Calculated properties

According to r²SCAN, Nd2CoS (Cmcm) (remark: 4f moments left out) has a net spin moment of 0.0 μ_B/atom. According to r²SCAN, Pb2MgO5 (Cmcm) has a net spin moment of 0.0 μ_B/atom. According to r2SCAN+D4, YB (R-3m) has a net spin moment of 0.0 μ_B/atom. At the r2SCAN+rVV10 level, PbLa2S4 (I-42d) shows a net spin moment of 0.0 μ_B/atom. At the r²SCAN level, Sr2TmRuO6 (P21/c) (remark: 4f moments left out) shows a net spin moment of 0.0 μ_B/atom. At the HSE06 level, As2S5 (Pccn) shows a net spin moment of 0.0 μ_B/atom. According to r²SCAN, Rb2HgSnSe4 (I-42m) has a net spin moment of 0.0 μ_B/atom. According to r2SCAN+rVV10, Ag2SnTe2S (Cmc21) has a net spin moment of 0.0 μ_B/atom. According to r²SCAN, RhV2S4 (C2/m) has a net spin moment of 0.0 μ_B/atom. According to r2SCAN+rVV10, zircon-type ScAsO4 (I41/amd) has a net spin moment of 0.0 μ_B/atom. At the r²SCAN level, Cr3Pt5 (Cmmm) shows a net spin moment of 0.4 μ_B/atom. According to r²SCAN, Ca2Pt6Si (C2/m) has a net spin moment of 0.0 μ_B/atom. At the r2SCAN+U level, Au2V2O7 (C2/c) shows a net spin moment of 0.0 μ_B/atom. At the r²SCAN level, IrGe (Pnma) shows a net spin moment of 0.0 μ_B/atom. According to r²SCAN, Ca2BiVO6 (Cmc21) has a net spin moment of 0.0 μ_B/atom. At the r2SCAN+D4 level, GeSiTe3 (P21/c) shows a net spin moment of 0.0 μ_B/atom.